the elementary step SiBr3I* → SiBr3* + I* on the Si-terminated (210) surface of TiSi (cell with b < c < a) was studied in rev-vdW-DF2 (remark: this method missed its lab check; it probably has a faster way to split; DFT didn't follow the whole path), where its Ea from the adsorbed reactant equals 0.11 eV and its transition-state energy referenced to the vapor-phase reactant equals -0.86 eV.